When tetragonal Au2 Ni1 Pd1 Sn8 [I4/mmm] is calculated with HSE06, the bulk elastic modulus is 80 GPa.